Calculated properties

ZrSnS4 (P2/m) was studied in rev-vdW-DF2 (remark: without LO-TO splitting), where its ω_max(Γ) equals 320 cm^-1.

Within SevenNet-0 (machine-learned potential), Pt2GeSi (Pmn2_1) (remark: without LO-TO splitting) is found to have an ω_max(Γ) of 362 cm^-1.

CsRbI2 (R-3m) was studied in GGA-PBE (remark: without LO-TO splitting), where its ω_max(Γ) equals 71 cm^-1.

NiCu2Al (F-43m) was studied in SevenNet-0 (machine-learned potential) (remark: without LO-TO splitting), where its ω_max(Γ) equals 273 cm^-1.

Within MACE-MPA-0 (machine-learned potential), WMo3N4 (P-6m2) (remark: without LO-TO splitting) is found to have an ω_max(Γ) of 621 cm^-1.

Sb2AsClBr2 (Pmn2_1) was studied in PBE+D3(BJ) (remark: without LO-TO splitting), where its ω_max(Γ) equals 219 cm^-1.

SnSi2Ge3 (Imm2) was studied in GGA-PBE (remark: without LO-TO splitting), where its ω_max(Γ) equals 388 cm^-1.

HfTiSi4 (F222) was studied in PET-OMat-S (machine-learned potential) (remark: without LO-TO splitting), where its ω_max(Γ) equals 384 cm^-1.